Computed values

At the HSE06 level, oxygen vacancy in TiN(001)/monoclinic HfO<sub>2</sub>(010)/TiN(001) capacitor stack with 3.7 nm⁻² of additional oxygen (interface 1, m-HfO<sub>2</sub> side, 6.7 Å from the electrode's surface plane, site bonded to 3 Hf, 9.4×10¹³ /cm²) (remark: one site in one model) shows a charge state at the electrode's Fermi level of 2 e, a number of Bader electrons that the electrode gains from the defect of 1.12 and a shortest distance across the vacancy, Hf-Hf of 3.78 Å.